Computed values

| Compound | Symmetry | Case | Method | Remark | Result |
|---|---|---|---|---|---|
| Rh3Ir intermetallic | P6_3/mmc | - | r2SCAN-L | - | density of states within about 0.2 eV of the Fermi level 1.537 states/eV per atom |
| TaCu5Au4 | C2/m | - | vdW-DF3-opt2 | - | density of states within about 0.2 eV of the Fermi level 0.312 states/eV per atom |
| ordered Ta0.5Nb0.5CoSi2 | P-4m2 | fixed TaNbCo2Al4 cell | LAK | - | density of states within about 0.2 eV of the Fermi level 0.713 states/eV per atom |
| VRu3 intermetallic | P6_3/mmc | shear strain of +3.6% between the [0001] and [11-20] directions | PBEsol | - | density of states within about 0.2 eV of the Fermi level 1.347 states/eV per atom; energy relative to the unstrained cell 6.399 meV/atom; shear stress 4.372 GPa |
| NiCu2In3 intermetallic | P3m1 | - | PBEsol | - | density of states within about 0.2 eV of the Fermi level 0.358 states/eV per atom |
| PdPt4 | C2/m | at 12 GPa | vdW-DF-cx | - | density of states within about 0.2 eV of the Fermi level 1.738 states/eV per atom |
| Mg2Pd6B (magnesium palladium boride) | Fm-3m | - | HSE03 | - | density of states within about 0.2 eV of the Fermi level 0.186 states/eV per atom |
| Cs2CuTlF6 (cesium copper thallium fluoride) | Fm-3m | - | AM05 | - | density of states within about 0.2 eV of the Fermi level 0.372 states/eV per atom; spin polarisation near the Fermi level -46.98 %; largest spin moment on one atom 0.809 μB |
| CsTaBr3 (cesium tantalum bromide) | P6_3/mmc | - | r2SCAN+rVV10 | doubtful: the k-mesh, or the interpolation on it, may be too coarse | density of states within about 0.2 eV of the Fermi level 0.296 states/eV per atom |
| Y4Rh3Pt intermetallic | P4/mmm | - | optB88-vdW | - | density of states within about 0.2 eV of the Fermi level 0.520 states/eV per atom |
| Ti2PdNiGa4 intermetallic | Amm2 | - | r2SCAN | - | density of states within about 0.2 eV of the Fermi level 0.610 states/eV per atom |
| Hf5C4N | R-3m | - | HSE06 | - | density of states within about 0.2 eV of the Fermi level 0.118 states/eV per atom |
| SrBiSeS | R3m | - | r2SCAN | - | density of states within about 0.2 eV of the Fermi level 0.513 states/eV per atom; mean Fermi velocity 4.048 10⁵ m/s |
| AgGaSe2 (silver gallium selenide) | P3m1 | - | LDA | - | density of states within about 0.2 eV of the Fermi level 0.103 states/eV per atom |
| Mo5Cu intermetallic | C2/m | - | r2SCAN | - | density of states within about 0.2 eV of the Fermi level 0.694 states/eV per atom |
| CuZn intermetallic | Pmmn | - | vdW-DF-cx | - | density of states within about 0.2 eV of the Fermi level 0.264 states/eV per atom |
| MoAu8 | I4/mmm | - | HSE06 | - | density of states within about 0.2 eV of the Fermi level 0.367 states/eV per atom; spin polarisation near the Fermi level -13.57 %; largest spin moment on one atom 2.924 μB |
| β-ZrSi | Cmcm | uniaxial strain ε = +2.25% along [100] | HSE06 | - | density of states within about 0.2 eV of the Fermi level 0.228 states/eV per atom; mean Fermi velocity 5.393 10⁵ m/s; energy relative to the unstrained cell 4.586 meV/atom; uniaxial stress, positive in tension 3.883 GPa |
| β-Cr2N | P-31m | - | r2SCAN | - | density of states within about 0.2 eV of the Fermi level 0.980 states/eV per atom |
| Au4AgGa intermetallic | Cmmm | - | SG4 | - | density of states within about 0.2 eV of the Fermi level 0.272 states/eV per atom |
| La4Ga3Sn | Pmm2 | - | optPBE-vdW | - | density of states within about 0.2 eV of the Fermi level 1.041 states/eV per atom |
| face-centered cubic Ta | - | - | LAK | - | density of states within about 0.2 eV of the Fermi level 1.020 states/eV per atom; mean Fermi velocity 5.928 10⁵ m/s |
| CoAu2In2 | P3m1 | - | r2SCAN | - | density of states within about 0.2 eV of the Fermi level 0.387 states/eV per atom; spin polarisation near the Fermi level -17.63 %; elastic constant C11 94.49 GPa; elastic constant C12 137.9 GPa; elastic constant C13 70.56 GPa; elastic constant C33 153.4 GPa |
| ZnTaNi2 intermetallic | P4/mmm | fixed MgTaNi2 cell | mBEEF | - | density of states within about 0.2 eV of the Fermi level 0.685 states/eV per atom; mean Fermi velocity 3.532 10⁵ m/s |